First-principles data

Within r²SCAN+D3(BJ)-ATM, Li2CdI4 in P-42m, tetragonal ((001) biaxial strain, ε = +2.4%) is found to have a volume of 36.5 Å³ per atom.
Within HSE06 hybrid DFT, Be2Ge2P3Bi in C2 is found to have an energy of formation of -0.14 eV per atom.
Within SevenNet-l3i5 (machine-learned potential), LuAlSi in I4_1md, tetragonal is found to have a volume of 19.5 Å³ per atom.
Within HISS, Ca4ZnO5 in I4, tetragonal is found to have a calculated band gap of 5.87 eV.
Within N12, Be4Se3O in P-43m, cubic (+2% strain applied along the [110] axis) is found to have an energy relative to the unstrained cell of 2.866 meV/atom and a uniaxial stress, positive in tension of 3.495 GPa.
MgAl2GeN4 in I-42m, tetragonal was studied in MN15, where its calculated band gap equals 6.15 eV.
TiSi3C4 in R3m, rhombohedral was studied in MN15-L, where its calculated smallest direct gap equals 1.858 eV.
Ti2TaSi6 in C222 was studied in r2SCAN meta-GGA, where its electron-phonon coupling constant λ equals 0.252 and its electrons' mean free path at 300 K equals 15.46 nm.
Within GGA-PBEsol, Ba3Mg3Pd3Zn2Cd in Cm, monoclinic is found to have a volume of 26.1 Å³ per atom.
HfSc3Ga4Sb4 in I4mm, tetragonal (lattice fixed to that of HfTi3Ga4Sb4) was studied in r2SCAN meta-GGA, where its mean distance to the nearest neighbour equals 2.724 Å and its mean distance from the Sc site to its 9 nearest neighbours equals 2.886 Å.
Within r²SCAN+rVV10, K2NiF2Br2 in C2/m is found to have a largest spin moment on one atom of 1.628 μB.
Ti4Al3 in P6/mmm, hexagonal was studied in r2SCAN meta-GGA, where its density equals 3.997 g/cm³, its mean distance to the nearest neighbour equals 2.574 Å, its lattice constant a equals 5.148 Å, its lattice constant c equals 4.932 Å and its mean distance from the Ti site to its first shell of neighbours equals 2.972 Å.
Ba3SnS4 in Pmm2, orthorhombic was studied in r²SCAN+SOC, where its volume equals 31.4 Å³ per atom.
MgIn2SeS2Te in P1, triclinic was studied in r2SCAN meta-GGA, where its energy of formation equals -0.89 eV per atom.
Sr2ZrO4 in Pbam, orthorhombic was studied in GW (G₀W₀@PBEsol), where its calculated band gap equals 5.14 eV.
Within MACE-MPA-0 (machine-learned potential), GeSe2 in Fdd2 is found to have a lowest optical phonon at the zone centre (negative if imaginary) of 19.06 cm⁻¹.